Calculated properties

Sc on Hf's site next to a vacancy of O in HfZrO4 [Pc] (on the O site with 2 Hf + 1 Zr neighbours at a mean 2.11 Å, net spin 1 μB at charge +2 and 0 μB at charge +1) was studied in DD-r²SCAN (remark: such values missed their lab check), where its effective vibrational energy ħΩ of the charge +2 state along the +2/+1 configuration coordinate equals 33 meV, its structural relaxation energy of the q = +1 state from the atomic positions of the q = +2 state equals 1.39 eV, its HR factor, q = +1, starting at the q = +2 geometry equals 34, its effective vibrational energy ħΩ of the charge +1 state along the +2/+1 configuration coordinate equals 36 meV and its free-to-bound emission linewidth at 0 K (electron capture in charge state +2) equals 0.58 eV.